At the r2SCAN meta-GGA level, the point defect V_P× in monoclinic Sr3P14 in P2_1/c, monoclinic (4e (0.39, 0.68, 0.55), P-rich environment) shows a unrelaxed formation energy of 1.83 eV and a change of net moment of 1 μB. At the r2SCAN with HSE06 band edges level, the point defect V_Br in orthorhombic Bi4NbO8Br in Pbcn, orthorhombic (remark: By its imaginary polar vibration the perfect crystal would distort at 0 K, and these numbers are for the undistorted form) shows a transition level above valence band (+1/0) of 2.79 eV and a transition level below conduction band (+1/0) of 0.00 eV. According to DD-RSH-CAM, the point defect H_i in cubic Y3Cu3Sb4 in I-43d, cubic has a transition level above valence band (+1/0) of 0.42 eV and a transition level below conduction band (+1/0) of 0.00 eV. According to r2SCAN with HSE06 band edges, the point defect Ta_Mo in triclinic Ag6Mo10O33 in P-1, triclinic (2i site at (0.18, -0.0, 0.68), in equilibrium with the host's decomposition products) (remark: further charges may be stable) has a formation energy with Fermi level at valence band top (charge -1) of 2.80 eV.